- Al4SnMgO8 (space group F-43m): SevenNet-l3i5 (machine-learned potential) bulk modulus B0 166 GPa